Simulation summary

compound	symmetry	system	method	remark	result
HfTa2C3	I4/mmm	B substituting for C (next to 4 Hf and 2 Ta), 1 in 15	PBEsol	-	density of states within about 0.4 eV of the Fermi level 0.294 states/eV per atom
GeSiCSn	Pm	boron atom occupying a carbon lattice site (BC) (next to 3 Si and 1 Sn), 16.7% B-doped	PBEsol	-	density of states within about 0.4 eV of the Fermi level 0.091 states/eV per atom
TaMoN$_2$	P$\bar{6}$	niobium atom occupying a tantalum lattice site (NbTa) (6-fold site), 16.7% Nb-doped	revPBE	-	density of states within about 0.4 eV of the Fermi level 0.513 states/eV per atom
Ge$_2$SiC	Cm	neutral germanium vacancy (VGe) (next to 4 Ge), periodic cell with 32 atoms	optB88-vdW	-	density of states within about 0.4 eV of the Fermi level 0.089 states/eV per atom
orthorhombic K2WBr3Cl3	No. 42	-	PBE	doubtful	density of states within about 0.4 eV of the Fermi level 0.771 states/eV per atom
bcc V	-	substitutional manganese dopant (Mn$_{\mathrm{V}}$), site fraction 1/32	SCAN	-	density of states within about 0.4 eV of the Fermi level 1.513 states/eV per atom
Al	Fm-3m	neutral N interstitial, 27-atom cell	LDA	doubtful: the k-mesh, or the interpolation on it, may be too coarse	density of states within about 0.4 eV of the Fermi level 0.374 states/eV per atom
Hf$_5$Se$_6$Te$_4$	P3m1	-	PBE	-	density of states within about 0.4 eV of the Fermi level 0.212 states/eV per atom
D022 VAl$_3$	-	-	vdW-DF	-	density of states within about 0.4 eV of the Fermi level 0.249 states/eV per atom
Ti$_2$MnOs	Fm$\bar{3}$m	cobalt atom occupying a manganese lattice site (CoMn), site fraction 1/8	r²SCAN+rVV10	-	density of states within about 0.4 eV of the Fermi level 0.555 states/eV per atom; spin polarisation near the Fermi level -52.78 %; largest spin moment on one atom 1.540 μB
TaWS$_3$Se	P3m1	antimony atom occupying a sulfur lattice site (SbS) (site 3 of 6), 5.56% Sb-doped	optB88-vdW	-	density of states within about 0.4 eV of the Fermi level 0.359 states/eV per atom
W$_2$Si$_3$Ge	Amm2	-	LAK	-	density of states within about 0.4 eV of the Fermi level 0.109 states/eV per atom
ZrTiSe$_3$Te	Pm	neutral antisite zirconium on the titanium sublattice (ZrTi), periodic cell with 24 atoms	PBE+D3(BJ)	-	density of states within about 0.4 eV of the Fermi level 0.324 states/eV per atom
BaPbGe2O6	P4/mmm	Al substituting for Ge, 25% Al	PBEsol	-	density of states within about 0.4 eV of the Fermi level 0.268 states/eV per atom
BaCd$_2$Sb$_2$	P$\bar{3}$m1	neutral interstitial hydrogen atom (H$_{\mathrm{i}}$), periodic cell with 30 atoms	PBE+D3(BJ)	-	density of states within about 0.4 eV of the Fermi level 0.122 states/eV per atom
layered LiTiO2	R-3m	Al substituting for Li, 1 in 7	PBEsol	-	density of states within about 0.4 eV of the Fermi level 0.343 states/eV per atom
TiZrNTe$_2$	-	vanadium atom occupying a zirconium lattice site in a sheet, site fraction 1/7	PBEsol	-	density of states within about 0.4 eV of the Fermi level 0.462 states/eV per atom
Hf$_2$S	P6$_3$/mmc	neutral interstitial carbon atom (C$_{\mathrm{i}}$), periodic cell with 24 atoms	PW91	-	density of states within about 0.4 eV of the Fermi level 0.392 states/eV per atom
FePtSi$_4$	R$\bar{3}$m	neutral platinum vacancy (VPt), periodic cell with 24 atoms	PBEsol	-	density of states within about 0.4 eV of the Fermi level 0.440 states/eV per atom
Mn	Fm$\bar{3}$m	-	PBE	doubtful	density of states within about 0.4 eV of the Fermi level 1.503 states/eV per atom
SnGe$_2$CSi$_8$	Cm	-	r2SCAN	-	density of states within about 0.4 eV of the Fermi level 0.076 states/eV per atom; highest zone-centre vibration of the computed cell 674.1 cm⁻¹
B2 AlRu	-	niobium atom occupying an aluminum lattice site (NbAl), 25% Nb-doped	PBE	-	density of states within about 0.4 eV of the Fermi level 0.546 states/eV per atom
TaW	Cmmm	neutral tungsten vacancy (VW), periodic cell with 32 atoms	PBE	-	density of states within about 0.4 eV of the Fermi level 0.806 states/eV per atom
B2 CoFe	Pm-3m	Pt substituting for Fe, 1 in 16	PBEsol	-	density of states within about 0.4 eV of the Fermi level 0.731 states/eV per atom; spin polarisation near the Fermi level -53.02 %; net spin moment of the cell 68.37 μB; largest spin moment on one atom 2.726 μB
WMoTe3S	-	sheet	optB88-vdW	doubtful	density of states within about 0.4 eV of the Fermi level 0.261 states/eV per atom
WN	P6$_3$mc	-	r2SCAN	-	density of states within about 0.4 eV of the Fermi level 0.627 states/eV per atom
Ga$_3$NPAs	Cm	-	TPSS	-	density of states within about 0.4 eV of the Fermi level 0.028 states/eV per atom
Hg$_2$STe	R3m	antimony atom occupying a tellurium lattice site (SbTe), site fraction 1/7	LDA	-	density of states within about 0.4 eV of the Fermi level 0.182 states/eV per atom
LuPdIn	P$\bar{6}$2m	tin atom occupying an indium lattice site (SnIn), 16.7% Sn-doped	LDA	-	density of states within about 0.4 eV of the Fermi level 0.526 states/eV per atom
NbMo2	P-3m1	Ta substituting for Nb, 11.1% Ta	revTPSS	-	density of states within about 0.4 eV of the Fermi level 0.551 states/eV per atom
HfTiTe$_4$	P$\bar{3}$m1	neutral tellurium vacancy (VTe) (next to 3 Hf), periodic cell with 24 atoms	PBE+D3(BJ)	-	density of states within about 0.4 eV of the Fermi level 0.513 states/eV per atom
CoNiCu2	I-4m2	Fe substituting for Co, 12.5% Fe	r2SCAN	-	density of states within about 0.4 eV of the Fermi level 0.725 states/eV per atom; spin polarisation near the Fermi level -58.19 %; net spin moment of the cell 19.7 μB; largest spin moment on one atom 3.129 μB